DFT results

compound & symmetry & case & functional & result \\
\hline
HfZr2TiO8 & P-42m & biaxially strained by +1% in the (100) plane, cell otherwise fixed & r²SCAN & energy difference ΔE with respect to the unstrained lattice 3.632 meV/atom; ⟨σ_∥⟩ (tension positive) 5.227 GPa \\
SiC & P42/mnm & -2% uniaxial deformation along [100] & GFN1-xTB (tight binding) & energy difference ΔE with respect to the unstrained lattice 4.467 meV/atom; σ (uniaxial, tension positive) -6.004 GPa \\
NaCuC2 & P4/mmm & biaxial ε_∥ = -2%, (110) plane & r²SCAN & energy difference ΔE with respect to the unstrained lattice 11.45 meV/atom; ⟨σ_∥⟩ (tension positive) -5.658 GPa \\
Al2PSb & P3m1 & -1.5% uniaxial deformation along [11-20] & PBEsol & energy difference ΔE with respect to the unstrained lattice 1.717 meV/atom; σ (uniaxial, tension positive) -1.477 GPa \\
C & Fd-3m & -1.5% uniaxial strain along [110] & GFN1-xTB (tight binding) & energy difference ΔE with respect to the unstrained lattice 4.808 meV/atom; σ (uniaxial, tension positive) -18.64 GPa \\
scheelite-type CaMoO4 & I41/a & biaxial ε_∥ = -2%, (001) plane & PBEsol & energy difference ΔE with respect to the unstrained lattice 5.871 meV/atom; ⟨σ_∥⟩ (tension positive) -3.833 GPa \\
Hf2GeS4Se2 & Cm & -0.5% uniaxial deformation along [010] & SevenNet-0+D3(BJ) (machine-learned potential) & energy difference ΔE with respect to the unstrained lattice 0.153 meV/atom; σ (uniaxial, tension positive) -0.464 GPa \\
L21 Co2FeAl & - & +1.5% uniaxial deformation along [111] & EAM (force field) & energy difference ΔE with respect to the unstrained lattice 1.971 meV/atom; σ (uniaxial, tension positive) 3.355 GPa \\
ferroelectric LiNbO3 & R3c & shear strain of +2.4% between the [0001] and [1-100] directions & r²SCAN & energy difference ΔE with respect to the unstrained lattice 1.116 meV/atom; shear stress 1.411 GPa \\
monoclinic wolframite ScNbO4 & - & biaxial ε_∥ = +2%, (001) plane & r²SCAN-L & energy difference ΔE with respect to the unstrained lattice 7.558 meV/atom; ⟨σ_∥⟩ (tension positive) 5.494 GPa \\
Ge7Si & Cm & +2.25% shear strain between [100] and [010] & LDA & energy difference ΔE with respect to the unstrained lattice 1.542 meV/atom; shear stress 0.992 GPa \\
BaMgBiF & P4/nmm & biaxial ε_∥ = +2%, (001) plane & r²SCAN+D3(BJ) & energy difference ΔE with respect to the unstrained lattice 4.333 meV/atom; ⟨σ_∥⟩ (tension positive) 1.283 GPa \\